First-principles data

We ran r2SCAN+rVV10 on the reaction Mg-O + HF → Mg-F + H-O of one molecule with one Mg-O bond in MgAl₂O₄ in the amorphous state (at one 2.01 Å bond picked for a low transition state, with the attacked Mg bonded to 5 O, and the leaving O to 2 Al and 1 Mg at angles of 98° and 151° to the bond, in the product) (remark: a learned potential made the glass; other bonds change too; the attacked bond doesn't fully break) and found that its distance from the attacked Mg to the leaving O is 2.22 Å, its distance from the attacked Mg to the molecule's F is 1.97 Å, its distance from the molecule's F to the transferred H is 3.02 Å and its distance from the leaving O to the transferred H is 1.04 Å.